First-principles data

aqueous reaction H2O2 + H16Si10 (SMILES [SiH2]1[SiH]2[SiH2][SiH]3[SiH2][SiH]1[SiH2][SiH]([SiH2]2)[SiH2]3) → H2O + H16OSi10 (SMILES O[SiH]1[SiH]2[SiH2][SiH]3[SiH2][SiH]([SiH2]2)[SiH2][SiH]1[SiH2]3), purely implicit solvation in pure water, undissociated molecules at 1 M
functional: DLPNO-CCSD(T)/CBS//B3LYP-D4 plus ωB97M-V/SMD solvation
remark: checked against only a few measurements
change in Gibbs energy on reaction at 25 °C: -411.4 kJ mol⁻¹

Al2O3-covered, cation-terminated In0.5Ga0.5As(001), mean line of the regular O atoms inside the amorphous Al2O3 in a stack
functional: r²SCAN ΔSCF on HSE06 geometries
remark: one small model of the interface; the alloy is an ordered stand-in
oxygen 1s core-electron binding energy (ref. In0.5Ga0.5As VBM, single-line experimental calibration): 530.93 eV

GeSi3 [P-4m2], tin replacing germanium (SnGe), alloy with an ordered atomic arrangement
functional: r²SCAN with HSE06 band edges
remark: this method missed its lab check
stable dopant charge state q (the only one): 0.00 e

the reaction SiHN(CH3)2* → SiN(CH3)2* + H* on Si-terminated NbSi2(10-12)
functional: r²SCAN+rVV10//rev-vdW-DF2
remark: the same calculation in rev-vdW-DF2 missed its lab check
forward barrier Ea,fwd, referenced to the adsorbed reactant: 0.13 eV